Calculations on ZnFeSi₂O₆ [C2/c] (absolute temperature 300 K) with r2SCAN+U yield a median group velocity of heat-carrying phonons along the direction of lowest thermal conductivity of 2.5 km/s and a median lifetime of heat-carrying phonons along the direction of lowest thermal conductivity of 11 ps.
Calculations on MgZrN₂ [Pnma] (absolute temperature 300 K) with DFT (r2SCAN) yield a median group velocity of heat-carrying phonons along the direction of lowest thermal conductivity of 3.1 km/s and a median lifetime of heat-carrying phonons along the direction of lowest thermal conductivity of 38 ps.
With DFT (r2SCAN), we obtain for PrYbS₃ [Cmcm] (absolute temperature 300 K) a median speed of heat-carrying phonons along the highest-κ direction of 1.8 km/s and a τ_median of heat carriers along the axis of largest κ of 9.2 ps.
Calculations on BiPt₃O₈ [P6₃mc] (absolute temperature 600 K) with DFT (r2SCAN) yield a median group velocity of heat-carrying phonons along the direction of lowest thermal conductivity of 1.1 km/s and a median lifetime of heat-carrying phonons along the direction of lowest thermal conductivity of 25 ps.
With r2SCAN+rVV10, we obtain for CoCrS₂ [P4̄m2] (absolute temperature 600 K) a median speed of heat-carrying phonons along the highest-κ direction of 3.0 km/s and a τ_median of heat carriers along the axis of largest κ of 15 ps.
Calculations on Ca₂BN₂F [Pnma] (absolute temperature 300 K) with DFT (r2SCAN) yield a median speed of heat-carrying phonons along the highest-κ direction of 2.4 km/s and a τ_median of heat carriers along the axis of largest κ of 3.3 ps.
With r2SCAN+rVV10, we obtain for PtAsS₄ [C2/m] (absolute temperature 300 K) a median group velocity of heat-carrying phonons along the direction of lowest thermal conductivity of 1.3 km/s and a median lifetime of heat-carrying phonons along the direction of lowest thermal conductivity of 45 ps.
With r2SCAN+rVV10, we obtain for Sr₅As₂OSe [Cmc2₁] (absolute temperature 300 K) a median group velocity of heat-carrying phonons along the direction of lowest thermal conductivity of 1.3 km/s and a median lifetime of heat-carrying phonons along the direction of lowest thermal conductivity of 5.9 ps.
Calculations on β-Si₃N₄ (absolute temperature 600 K) with DFT (r2SCAN) yield a median group velocity of heat-carrying phonons along the direction of lowest thermal conductivity of 4.4 km/s and a median lifetime of heat-carrying phonons along the direction of lowest thermal conductivity of 21 ps.
With DFT (r2SCAN), we obtain for SrPtO₃ [Cmcm] (absolute temperature 300 K) a median group velocity of heat-carrying phonons along the direction of lowest thermal conductivity of 2.1 km/s and a median lifetime of heat-carrying phonons along the direction of lowest thermal conductivity of 28 ps.
With r2SCAN+rVV10, we obtain for Bi₂Ge₂Te₅ [R3m] (absolute temperature 300 K) a median group velocity of heat-carrying phonons along the direction of lowest thermal conductivity of 1.2 km/s and a median lifetime of heat-carrying phonons along the direction of lowest thermal conductivity of 90 ps.
With r2SCAN+U, we obtain for Ca2MoF8 [C2/m] (at 300 K) a median speed of heat-carrying phonons along the highest-κ direction of 2.3 km/s and a τ_median of heat carriers along the axis of largest κ of 3.1 ps.
With r2SCAN+rVV10, we obtain for NbSe₂Cl₂ [P1̄] (absolute temperature 600 K) a median group velocity of heat-carrying phonons along the direction of lowest thermal conductivity of 1.3 km/s and a median lifetime of heat-carrying phonons along the direction of lowest thermal conductivity of 22 ps.
With DFT (r2SCAN), we obtain for SrRuO3 [P21/m] (at 300 K) a median group velocity of heat-carrying phonons along the direction of lowest thermal conductivity of 2.0 km/s and a median lifetime of heat-carrying phonons along the direction of lowest thermal conductivity of 14 ps.
Calculations on Hg₂NpO₄ [P1̄] (absolute temperature 300 K) with r2SCAN+rVV10 yield a median speed of heat-carrying phonons along the highest-κ direction of 1.9 km/s and a τ_median of heat carriers along the axis of largest κ of 3.3 ps.
With DFT (r2SCAN), we obtain for CrB-type YGe [Cmcm] (absolute temperature 600 K) a median group velocity of heat-carrying phonons along the direction of lowest thermal conductivity of 2.1 km/s and a median lifetime of heat-carrying phonons along the direction of lowest thermal conductivity of 5.5 ps.